Computed values

[PBEsol] PbCd3Se2Te2 [Cm]: ΘD (elastic) = 131.9 K
[PBEsol] LuNaSSe [R-3m]: ΘD (elastic) = 167.8 K